DFT results

| formula | space group | case | functional | remark | isotropic ²⁷Al hyperfine coupling a [MHz] | axial ²⁷Al hyperfine coupling b (A∥ = a + 2b) [MHz] |
|---|---|---|---|---|---|---|
| α-Al2O3 | R-3c | La on Al's site next to a vacancy of O, charge -1, spin 1/2, about C1 symmetry, nucleus: Al with 5 O at 1.87 to 2.06 Å, 2.96 Å from the atom with the most spin | r2SCAN on HSE06 geometries | the isotropic part lacks core polarization | -56.7 | 1.93 |